cubic BN (F-43m) with C on 3.12% of the N sites (2.7×10²¹ cm⁻³), periodic array of neutral dopants, at the undoped r2SCAN lattice, site symmetry -43m, no spin-orbit coupling / HSE06 on r²SCAN geometries (remark: not checked against measurements; another form is close in energy, and other methods may prefer it) / shift of the valence band edge on doping (aligned at the host's cores) 0.461 eV / spectral weight kept by the valence band edge 83 % / share of the valence band edge on C 12 % / shift of the conduction band edge on doping (aligned at the host's cores) 0.119 eV / spectral weight kept by the conduction band edge 99 % / share of the conduction band edge on C 0.9 %
α-Ga2O3, O-site As, in the q = -1 charge state / PBEsol (partly with r²SCAN force constants) + T-matrix (remark: not checked against measurements; the defect's scattering is probably a little low; a charged defect's resonance can depend on the cell's size) / lowest resonant phonon-scattering frequency (sharp or broad, from the scattering phase shifts) 1.9 THz
alpha-quartz SiO2 in P3221, trigonal, complex of Li at an interstitial site and Si-site Zr, charge 0, spin 1/2, about C2 symmetry, nucleus: Zr with 4 O at 1.95 to 2.08 Å, part of the defect and with the most spin / r²SCAN on HSE06 geometries (remark: hardly checked against measurements for such a metal; much of the isotropic part may be the PAW potential's error; the isotropic part is numerically unsure by about 3 MHz; the orbital term is left out, and may be large; the isotropic part lacks core polarization; in a test radical the isotropic part was over 25% off the all-electron value) / isotropic ⁹¹Zr hyperfine coupling a -280 MHz
wurtzite AlN, complex of a missing N atom and Al-site Y, charge +2, spin 1/2, about Cs symmetry, nucleus: N with 4 Al at 1.82 to 1.91 Å, 1.82 Å from the atom with the most spin, mean of 2 alike / DD-PBE0 on HSE06 geometries / isotropic ¹⁴N hyperfine coupling a 5.23 MHz / axial ¹⁴N hyperfine coupling b (A∥ = a + 2b) 1.56 MHz / net spin on the atom (in its Voronoi cell) 0.030 electrons